gaseous SbH2(OtBu)⁻, doublet, anion of: (tert-butoxo)dihydridoantimony
functional: ωB97X-D3(BJ)
Hirshfeld charge on the Sb atom: -0.14 e
least positive Hirshfeld charge on one lone H on the central Sb: -0.18 e
most positive Hirshfeld charge on one lone H on the central Sb: -0.10 e
Hirshfeld charge on the tert-butoxo ligand: -0.58 e
Hirshfeld spin population on the Sb atom: 0.72
lowest Hirshfeld spin population on one lone H on the central Sb: 0.01